DFT results

Formula & System & Functional & Remark & Result \\
\hline
atomic O adsorbed on fluorinated monoclinic ZrO2(001), with 7.5 bridging F per nm² & coverage 0.93 per nm² & ωB97M-V//r2SCAN+rVV10 & not checked against measurements & adsorption energy (negative if bound) -1.96 eV; adsorption energy (against half a free O2 molecule) 0.72 eV \\
CH3NCH2 on Al-terminated Al3Ta(110) & - & rev-vdW-DF2 & this method missed its lab check & adsorption energy (negative if bound) -1.58 eV; formation energy (against CH4(g), NH3(g) and H2(g)) 1.53 eV \\
adsorbed (CH3)3CNH2 on Mo(110) with preadsorbed PF3 at 3.6 per nm² & 1.12 nm² cell & rev-vdW-DF2 & this method missed its lab check on clean surfaces & adsorption energy (negative if bound) -1.72 eV; change in adsorption energy from the clean surface (positive if weaker) -0.38 eV \\
α-cristobalite SiO2(101) (4.9 single silanols per nm²) with adsorbed PCl3 & coverage 0.61 per nm², intact & RPBE-D3//r2SCAN+rVV10 & the same calculation in r2SCAN+rVV10 missed its lab check & adsorption energy (negative if bound) -0.38 eV \\
AlBrCl2 adsorbed on Al/Sc-terminated Al3Sc(111) & - & rev-vdW-DF2 & this method missed its lab check & adsorption energy (negative if bound) -1.96 eV; formation energy (against Al(s), HBr(g), HCl(g) and H2(g)) -4.96 eV \\
WOI3/t-WSi2(112) (Si-terminated) & - & optB88-vdW//rev-vdW-DF2 & the same calculation in rev-vdW-DF2 missed its lab check; the surface itself rearranges; some starts fell apart, so it may be short-lived & adsorption energy (negative if bound) -3.67 eV; formation energy (against W(s), HI(g), H2O(g) and H2(g)) -4.44 eV \\
SiMe2(NMe2)2 adsorbed on bare Ir(111) & coverage 0.98 per nm², intact & rev-vdW-DF2 & the same calculation in r2SCAN+rVV10 missed its lab check & adsorption energy (negative if bound) -1.63 eV \\
H2O2 adsorbed on fluorinated wurtzite ZnO(10-10), with 11.9 F per nm² & coverage 0.75 per nm², intact & HSE06-D3//r2SCAN+rVV10 & not checked against measurements; the surface is metastable, as it has a lower form & adsorption energy (negative if bound) -0.87 eV \\
hexafluoroacetylacetone (enol) adsorbed on β-Si3N4(0001) with 6.0 NH2 and 6.0 NH per nm² & coverage 0.67 per nm², intact & RPBE-D3//r2SCAN+rVV10 & not checked against measurements; at best metastable, as a reacted form is lower in r2SCAN+rVV10 & adsorption energy (negative if bound) -0.29 eV \\
CO adsorbed on fluorinated α-Al2O3(0001), with 15.3 bridging F per nm² & coverage 0.73 per nm², intact & ωB97M-V//r2SCAN+rVV10 & not checked against measurements & adsorption energy (negative if bound) -0.11 eV \\
SiH3 adsorbed on bare CoSi2(111), ending in a Si-Co-Si trilayer & coverage 0.91 per nm², intact & r2SCAN+rVV10 & not checked against measurements & adsorption energy (negative if bound) -2.80 eV \\
atomic Br adsorbed on fluorinated monoclinic HfO2(-111), with 18.3 F per nm² & coverage 0.76 per nm² & rev-vdW-DF2//r2SCAN+rVV10 & not checked against measurements; the surface is metastable, as it has a lower form; a bond of the surface opens & adsorption energy (negative if bound) -0.34 eV; adsorption energy (against half a free Br2 molecule) 0.90 eV \\
adsorbed HF on Ru(0001) with preadsorbed CO at 3.9 per nm² & 1.02 nm² cell & RPBE//rev-vdW-DF2 & the same calculation in rev-vdW-DF2 missed its lab check on clean surfaces & adsorption energy (negative if bound) 0.13 eV \\
HBr adsorbed on a free monolayer of h-BN & coverage 0.74 per nm², intact & r2SCAN+rVV10 & not checked against measurements & adsorption energy (negative if bound) -0.20 eV \\
TaCl5 adsorbed on Si(100)-(2×1), with one NH2 and one H on each dimer, and every NH2 on the same side of the row & coverage 0.85 per nm², intact & ωB97M-V//r2SCAN+rVV10 & not checked against measurements & adsorption energy (negative if bound) -1.76 eV \\
AsH3 adsorbed on hydroxylated rutile SnO2(110), with 4.7 terminal OH and 4.7 bridging OH per nm² & coverage 0.78 per nm², intact & rev-vdW-DF2//r2SCAN+rVV10 & not checked against measurements; depends on the slab's thickness & adsorption energy (negative if bound) -0.23 eV \\